{"compound": "a-InGaZnO4 model prepared by cooling at 3 K/ps", "system": "O atom (neighbours Ga at 1.83 Å (which has 4 O), Zn at 1.87 Å (3 O), In at 2.16 Å (4 O); 2.63 Å from the defect) at an O vacancy holding two H (charge +1; as H2; the missing O was bonded to 1 In, 1 Ga and 1 Zn; nearest metals In at 2.1 Å, Zn at 2.4 Å, Zn at 2.9 Å, Ga at 3.0 Å and Ga at 3.2 Å)", "method": "LAK on r²SCAN geometries", "remark": "a learned potential made the glass; it may ionize in a larger cell; this form is never the stable one in HSE06", "l = 0 component of the spin population in the atom's PAW augmentation sphere [electrons]": 0.010, "atomic p spin population (PAW sphere) [electrons]": 0.040}